First-principles data

Task: estimate the r2SCAN+rVV10 result for Ar<sub>i</sub> in rhombohedral Bi<sub>2</sub>Se<sub>3</sub> (R-3m).
Answer: Bader charge of the Ar atom in charge state 0 -0.07 e